Simulation summary

substitutional Ni on the Mo site in freestanding 2H-MoTe2 monolayer
functional: r2SCAN+rVV10
remark: not checked against measurements
neutral defect formation energy E_f with respect to fcc nickel and bcc molybdenum: 2.27 eV

substrate-free 1L 2H-MoS2 with one F adatom
functional: r2SCAN+rVV10
remark: not checked against measurements
neutral defect formation energy referenced to F2 gas: -0.53 eV

substitutional Te on the S site in freestanding 2H-WS2 monolayer
functional: rev-vdW-DF2
remark: a lower bound, as the guest's own compounds aren't counted; not checked against measurements
neutral defect formation energy under W-rich conditions, with μ_Te referenced to solid Te: 0.10 eV
neutral defect formation energy under S-rich conditions, with μ_Te referenced to solid Te: 1.34 eV

Te_S defect in a free-standing 1T-SnS2 monolayer
functional: r2SCAN+rVV10
remark: a lower bound, as the guest's own compounds aren't counted; not checked against measurements
neutral defect formation energy under Sn-rich conditions, with μ_Te referenced to solid Te: 0.11 eV
neutral defect formation energy under S-rich conditions, with μ_Te referenced to solid Te: 0.80 eV

Se_S defect in a free-standing 1T-PtS2 monolayer
functional: r2SCAN+rVV10
remark: not checked against measurements
E_f (q = 0) vs. solid Se and α-S: 0.06 eV

Si on W's site in free-standing monolayer 2H-WSe2
functional: r2SCAN+rVV10
remark: not checked against measurements
formation energy when neutral (from diamond-structure Si and bcc W): 3.48 eV

Br_S defect in a free-standing GaS monolayer
functional: HSE
remark: not checked against measurements
E_f (q = 0) vs. solid Br and α-S: 1.78 eV

C on S's site in free-standing monolayer 1T-ZrS2
functional: r2SCAN+rVV10
remark: the same atoms are lower as another defect; a lower bound, as the guest's own compounds aren't counted; not checked against measurements
neutral formation energy, Zr-rich, with C from graphite: 2.56 eV
neutral formation energy, S-rich, with C from graphite: 5.15 eV

substitutional In on the Mo site in freestanding 2H-MoSe2 monolayer
functional: HSE
remark: not checked against measurements
formation energy when neutral (from solid In and bcc Mo): 4.50 eV

O2 on Se's site in free-standing monolayer 1T-SnSe2
functional: rev-vdW-DF2
remark: a lower bound, as the guest's own compounds aren't counted; not checked against measurements
defect formation energy in the neutral charge state, Sn-rich limit, O2 gas as the O reservoir: -3.03 eV
defect formation energy in the neutral charge state, Se-rich limit, O2 gas as the O reservoir: -2.62 eV

Cu_Pt defect in a free-standing 1T-PtSe2 monolayer
functional: rev-vdW-DF2
remark: not checked against measurements
formation energy when neutral (from fcc Cu and fcc Pt): 1.77 eV

Pb_In defect in a free-standing InSe monolayer
functional: HSE
remark: not checked against measurements
formation energy when neutral (from fcc Pb and solid In): 1.45 eV

O on Se's site in free-standing monolayer PdSe2 (pentagonal)
functional: rev-vdW-DF2
remark: a lower bound, as the guest's own compounds aren't counted; not checked against measurements
defect formation energy in the neutral charge state, Se-rich limit, O2 gas as the O reservoir: -0.10 eV
defect formation energy in the neutral charge state, Pd-rich limit, O2 gas as the O reservoir: -0.29 eV

Ge on S's site in free-standing monolayer 1T-HfS2
functional: r2SCAN+rVV10
remark: a lower bound, as the guest's own compounds aren't counted; not checked against measurements
neutral dopant formation energy in Hf-rich conditions with diamond-structure Ge as the dopant reference: 2.16 eV
neutral dopant formation energy in S-rich conditions with diamond-structure Ge as the dopant reference: 4.77 eV

As on P's site in free-standing monolayer phosphorene
functional: HSE
remark: not checked against measurements
formation energy when neutral (from solid As and black P): 0.11 eV
formation energy when neutral (with P from the monolayer itself and the rest from the elements): 0.12 eV

complex of substitutional Sn_B and a neighboring H adatom in an isolated h-BN monolayer
functional: rev-vdW-DF2
remark: depends on the cell's size; a lower bound, as the guest's own compounds aren't counted; not checked against measurements
formation energy when neutral (B-rich, with Sn from α-Sn and H from H2 gas): 4.02 eV
formation energy when neutral (N-rich, with Sn from α-Sn and H from H2 gas): 1.47 eV